Simulation summary

Compound, Space group, System, Method, Remark, Axial ¹⁸¹Ta hyperfine coupling b (A∥ = a + 2b) [MHz]
HZO (HfZrO4), Pc, "nearest-neighbor La_Hf–Ta_Hf pair, polar orthorhombic phase, Hf and Zr in alternate (001) planes, charge +1, spin 1/2, about C1 symmetry, nucleus: Ta with 7 O at 1.87 to 2.27 Å, part of the defect, 3.75 Å from the atom with the most spin", PBEsol on HSE06 geometries, "transition-metal guests' couplings missed their lab check; a lower, rearranged state exists; the isotropic part lacks core polarization", -0.16
monoclinic HfO2, P21/c, "Ba on Hf's site next to Ta on Hf's site, charge 0, spin 1/2, about C1 symmetry, nucleus: Ta with 7 O at 1.85 to 2.24 Å, part of the defect, 4.68 Å from the atom with the most spin", PBEsol on HSE06 geometries, transition-metal guests' couplings missed their lab check; this charge is never the stable one; the isotropic part lacks core polarization, 0.09
cubic gallium(III) arsenide, -, "Ta_i, charge +2, spin 3/2, about Td symmetry, nucleus: Ta with 4 Ga at 2.67 to 2.68 Å and 6 As at 2.84 Å, part of the defect and with the most spin", hybrid DFT (HSE06), "transition-metal guests' couplings missed their lab check; the orbital term is left out, and may be large; the isotropic part lacks core polarization; in a test radical the isotropic part was over 25% off the all-electron value", 0.00
monoclinic zirconium dioxide, P2_1/c, "nearest-neighbor Ga_Zr–Ta_Zr pair, charge -1, spin 1/2, about C1 symmetry, nucleus: Ta with 7 O at 2.02 to 2.22 Å, part of the defect and with the most spin", hybrid DFT (HSE06), "transition-metal guests' couplings missed their lab check; the orbital term is left out, and may be large; the isotropic part lacks core polarization; in a test radical the isotropic part was over 25% off the all-electron value", 72.6